Task: estimate the r2SCAN + SOC result for K4P2S6 (P21/c).
Answer: valence-band spin splitting Δv 0.00 meV, valence-band spin-splitting coefficient α 0.00 eV Å, conduction band spin-splitting energy 0.00 meV and linear spin-splitting coefficient of the conduction band 0.00 eV Å

Q: What does r2SCAN + SOC give for Ga4TiO8 (C2/m)?
A: The valence-band spin splitting Δv is 0.00 meV, the valence-band spin-splitting coefficient α is 0.00 eV Å, the conduction band spin-splitting energy is 0.00 meV and the linear spin-splitting coefficient of the conduction band is 0.00 eV Å.

Task: estimate the r2SCAN + SOC result for Li2AgBiCl6 (R3).
Answer: valence-band spin splitting Δv 13 meV, valence-band spin-splitting coefficient α 0.11 eV Å and conduction band spin-splitting energy 120 meV

Task: estimate the r2SCAN + SOC result for Tl2PbHfS4 (C2/c).
Answer: valence-band spin splitting Δv 0.00 meV, valence-band spin-splitting coefficient α 0.00 eV Å, conduction band spin-splitting energy 0.00 meV and linear spin-splitting coefficient of the conduction band 0.00 eV Å

Q: What does r2SCAN + SOC give for KSn2Cl5 (I4/mcm)?
A: The valence-band spin splitting Δv is 0.00 meV, the valence-band spin-splitting coefficient α is 0.00 eV Å, the conduction band spin-splitting energy is 0.00 meV and the linear spin-splitting coefficient of the conduction band is 0.00 eV Å.

Task: estimate the r2SCAN + SOC result for β-sodium metavanadate (Pnma).
Answer: valence-band spin splitting Δv 0.00 meV, valence-band spin-splitting coefficient α 0.00 eV Å, conduction band spin-splitting energy 0.00 meV and linear spin-splitting coefficient of the conduction band 0.00 eV Å

Task: estimate the r2SCAN + SOC result for Sr4LaO(BO3)3 (Cm).
Answer: valence-band spin splitting Δv 0.00 meV and conduction band spin-splitting energy 0.00 meV

Task: estimate the r2SCAN + SOC result for Sr2ScAlO5 (Ima2).
Answer: valence-band spin splitting Δv 0.00 meV and conduction band spin-splitting energy 0.00 meV

Task: estimate the r2SCAN + SOC result for CuTiPSe5 (P-1).
Answer: valence-band spin splitting Δv 0.00 meV, valence-band spin-splitting coefficient α 0.00 eV Å, conduction band spin-splitting energy 0.00 meV and linear spin-splitting coefficient of the conduction band 0.00 eV Å

Q: What does r2SCAN + SOC give for sodium beryllate (P21/c)?
A: The valence-band spin splitting Δv is 0.00 meV, the valence-band spin-splitting coefficient α is 0.00 eV Å, the conduction band spin-splitting energy is 0.00 meV and the linear spin-splitting coefficient of the conduction band is 0.00 eV Å.

Task: estimate the r2SCAN + SOC result for GeNb2Te4 (P21/c).
Answer: valence-band spin splitting Δv 0.00 meV, valence-band spin-splitting coefficient α 0.00 eV Å, conduction band spin-splitting energy 0.00 meV and linear spin-splitting coefficient of the conduction band 0.00 eV Å

Q: What does r2SCAN + SOC give for Cd3SnBr8 (R-3m)?
A: The valence-band spin splitting Δv is 0.00 meV, the valence-band spin-splitting coefficient α is 0.00 eV Å, the conduction band spin-splitting energy is 0.00 meV and the linear spin-splitting coefficient of the conduction band is 0.00 eV Å.

Task: estimate the r2SCAN + SOC result for ScGeNbO6 (P42nm).
Answer: valence-band spin splitting Δv 0.00 meV and conduction band spin-splitting energy 0.00 meV

Task: estimate the r2SCAN + SOC result for Na2HfWO6 (R-3).
Answer: valence-band spin splitting Δv 0.00 meV, valence-band spin-splitting coefficient α 0.00 eV Å, conduction band spin-splitting energy 0.00 meV and linear spin-splitting coefficient of the conduction band 0.00 eV Å

Task: estimate the r2SCAN + SOC result for HgZnS2 (R3m).
Answer: valence-band spin splitting Δv 0.00 meV, valence-band spin-splitting coefficient α 0.08 eV Å, conduction band spin-splitting energy 0.00 meV and linear spin-splitting coefficient of the conduction band 0.09 eV Å

Task: estimate the r2SCAN + SOC result for ZrSnSe4 (Cmc21).
Answer: valence-band spin splitting Δv 18 meV, valence-band spin-splitting coefficient α 0.21 eV Å and conduction band spin-splitting energy 0.00 meV

Task: estimate the r2SCAN + SOC result for BiInS3 (Pnma).
Answer: valence-band spin splitting Δv 0.00 meV, valence-band spin-splitting coefficient α 0.00 eV Å, conduction band spin-splitting energy 0.00 meV and linear spin-splitting coefficient of the conduction band 0.00 eV Å

Q: What does r2SCAN + SOC give for LaGaTeO6 (P-31c)?
A: The valence-band spin splitting Δv is 0.00 meV, the valence-band spin-splitting coefficient α is 0.00 eV Å, the conduction band spin-splitting energy is 0.00 meV and the linear spin-splitting coefficient of the conduction band is 0.00 eV Å.

Q: What does r2SCAN + SOC give for C21H16FN (P-1)?
A: The valence-band spin splitting Δv is 0.00 meV, the valence-band spin-splitting coefficient α is 0.00 eV Å, the conduction band spin-splitting energy is 0.00 meV and the linear spin-splitting coefficient of the conduction band is 0.00 eV Å.

Task: estimate the r2SCAN + SOC result for La6N3S4Br (Pnma).
Answer: valence-band spin splitting Δv 0.00 meV, valence-band spin-splitting coefficient α 0.00 eV Å, conduction band spin-splitting energy 0.00 meV and linear spin-splitting coefficient of the conduction band 0.00 eV Å

Task: estimate the r2SCAN + SOC result for C14H10S5 (P-1).
Answer: valence-band spin splitting Δv 0.00 meV, valence-band spin-splitting coefficient α 0.00 eV Å, conduction band spin-splitting energy 0.00 meV and linear spin-splitting coefficient of the conduction band 0.00 eV Å

Task: estimate the r2SCAN + SOC result for PbUSn2S6 (R3).
Answer: valence-band spin splitting Δv 22 meV, valence-band spin-splitting coefficient α 0.18 eV Å, conduction band spin-splitting energy 56 meV and linear spin-splitting coefficient of the conduction band 0.27 eV Å

Q: What does r2SCAN + SOC give for Bi(SO3)F (P21/m)?
A: The valence-band spin splitting Δv is 0.00 meV, the valence-band spin-splitting coefficient α is 0.00 eV Å, the conduction band spin-splitting energy is 0.00 meV and the linear spin-splitting coefficient of the conduction band is 0.00 eV Å.

Task: estimate the r2SCAN + SOC result for C18H14N2O3 (P-1).
Answer: valence-band spin splitting Δv 0.00 meV, valence-band spin-splitting coefficient α 0.00 eV Å, conduction band spin-splitting energy 0.00 meV and linear spin-splitting coefficient of the conduction band 0.00 eV Å

Task: estimate the r2SCAN + SOC result for C34H28CaN2O8P2 (C2).
Answer: valence-band spin splitting Δv 0.00 meV and conduction band spin-splitting energy 0.00 meV

Q: What does r2SCAN + SOC give for BiRhO3 (Pnma)?
A: The valence-band spin splitting Δv is 0.00 meV, the valence-band spin-splitting coefficient α is 0.00 eV Å, the conduction band spin-splitting energy is 0.00 meV and the linear spin-splitting coefficient of the conduction band is 0.00 eV Å.

Task: estimate the r2SCAN + SOC result for C7H6AgN5 (P21/c).
Answer: valence-band spin splitting Δv 0.00 meV, valence-band spin-splitting coefficient α 0.00 eV Å, conduction band spin-splitting energy 0.00 meV and linear spin-splitting coefficient of the conduction band 0.00 eV Å

Q: What does r2SCAN + SOC give for Ba4Ti3O10 (I4/mmm)?
A: The valence-band spin splitting Δv is 0.00 meV, the valence-band spin-splitting coefficient α is 0.00 eV Å, the conduction band spin-splitting energy is 0.00 meV and the linear spin-splitting coefficient of the conduction band is 0.00 eV Å.

Task: estimate the r2SCAN + SOC result for Li2B2S7 (C2/c).
Answer: valence-band spin splitting Δv 0.00 meV, valence-band spin-splitting coefficient α 0.00 eV Å, conduction band spin-splitting energy 0.00 meV and linear spin-splitting coefficient of the conduction band 0.00 eV Å

Q: What does r2SCAN + SOC give for Li5ScO4 (P2/m)?
A: The valence-band spin splitting Δv is 0.00 meV, the valence-band spin-splitting coefficient α is 0.00 eV Å, the conduction band spin-splitting energy is 0.00 meV and the linear spin-splitting coefficient of the conduction band is 0.00 eV Å.

Task: estimate the r2SCAN + SOC result for RbZnCl3 (Cmc21).
Answer: valence-band spin splitting Δv 0.00 meV and conduction band spin-splitting energy 0.00 meV

Q: What does r2SCAN + SOC give for Fr2HCl (R-3m)?
A: The valence-band spin splitting Δv is 0.00 meV, the valence-band spin-splitting coefficient α is 0.00 eV Å, the conduction band spin-splitting energy is 0.00 meV and the linear spin-splitting coefficient of the conduction band is 0.00 eV Å.